Computed values

| compound | system | theory | remark | result |
|---|---|---|---|---|
| gas-phase reaction Sn(OEt)2 → Sn(OH)(OEt) + C2H4 | - | r2SCAN-D4//PBE0-D3(BJ) | not checked against measurements | activation enthalpy at 298 K (one step) 242.8 kJ/mol |
| HfO<sub>2</sub>(001) (monoclinic, clean surface) | ordered monolayer of the phosphonic acid C6H7O3P (R-PO(OH)2 → RPO3H* + H*, R = phenyl, H* on a surface anion) | BEEF-vdW on rev-vdW-DF2 geometries | this kind of calculation missed its lab check; at one density or more, includes a rearrangement of the surface; at one density or more, protons moved, so the layer isn't quite the equation's product | packing density with the lowest energy per molecule (out of 2.53 and 3.79) 2.53 molecules/nm² |